PBEsol ΔSCF on r²SCAN geometries run on IGZO (InGaZnO4) [#10], native Ga interstitial, Ga and Zn ordered in rows, charge +3, atom: O with 1 Zn at 1.91 Å, 1 Ga at 2.00 Å and 2 In at 2.20 to 2.26 Å, 1.9 Å from the defect (remark: such values missed their lab check; metastable, as the same atoms form a lower defect) finished: core-level O 1s binding-energy shift (relative to the same site in the perfect crystal) = 1.17 eV, core-level O 1s binding-energy shift (relative to the mean over O's sites in the perfect crystal) = 0.93 eV